initially bare Mo(100), then modified (added Cl: 2.5 per nm²), recoil ejection of MoCl from the surface, kick along the outward normal to the group MoCl as a whole with ligands that it shared with its neighbours, which has 9 Mo-Mo and 1 Cl-Mo bonds to the surface and whose Mo lies 2.12 Å below the highest atom, 0.79 nm² cell at 0 K by r2SCAN molecular dynamics (remark: not checked against measurements) -> estimated outward translational kinetic energy of emitted MoCl far from the surface, given a recoil of 8.093 eV 0.30 eV, estimated outward translational kinetic energy of emitted MoCl far from the surface, given a recoil of 10.81 eV 3.08 eV